formula & case & theory & d(O–Si) of the new bond in the product [angstrom] \\
\hline
α-cristobalite SiO$_{2}$(101) at a surface fluorine density of 4.9 nm⁻² & ligand transfer F* + HCOOH → HCOO* + HF, which hands HCOO to a top Si atom (originally bonded to 3 O and 1 F), 1.63 nm² cell & r2SCAN+rVV10 & 1.65 \\